{"compound": "originally adsorbate-free (001) facet of anatase TiO2 after an uptake of 10.9 HF per nm²", "system": "periodic surface cell, 1.28 nm² in area", "method": "r2SCAN+rVV10", "remark": "a rebuilt layer, which a real surface needn't reach; the starting surface has a lower form", "⟨q_Bader⟩, added F, CN_Ti = 1 [e]": -0.67, "mean F-Ti bond length for added F bonded to 1 Ti [Å]": 1.816}